Formula	Symmetry	Method	Shear modulus G [GPa]	Young's modulus (Y) [GPa]
Al₂Ge₂O₈Pb	P3̄	r²SCAN+rVV10	36	96
BaCuN	C2/c	r²SCAN	23	60
YbZn₂	Imma	r²SCAN	30	76
Ba₂NiO₄	I4/mmm	r²SCAN	48	123